First-principles data

1. Ca$_{2}$MgPt$_{3}$Ga$_{4}$ (P-4m2, No. 115): r2SCAN meta-GGA shortest Pt–Ga bond length 2.48 Å, shortest Mg–Ga bond length 2.64 Å, shortest Ca–Pt bond length 3.18 Å
2. Pb$_{2}$PtO$_{6}$ (Pnnm, No. 58): r2SCAN meta-GGA E(VB) − E(VB−1) 0.00 eV
3. Y$_{2}$AlSi (Pmc2$_{1}$, No. 26): r2SCAN meta-GGA (remark: metallic, and in good metals electrons carry most of the heat) B/G 1.37, compressional wave velocity 6.17 km/s, shear wave velocity 3.75 km/s, average acoustic velocity 4.15 km/s, θ$_{Debye}$ 431 K, κ$_{ph}$,min 0.93 W/m-K
4. Y$_{3}$MgIr$_{2}$ (P4/mmm, No. 123): r2SCAN meta-GGA ω$_{p}$ 4.47 eV, r.m.s. Fermi speed 6.04 ×10⁵ m/s, bulk resistivity × electron mean free path 15.9 ×10⁻¹⁶ Ω m², plasma frequency along the direction where it is lowest 3.23 eV, largest intraband plasma frequency 4.97 eV, product of bulk resistivity and mean free path (ρ$_{0λ}$) along the optimal axis 13.6 ×10⁻¹⁶ Ω m²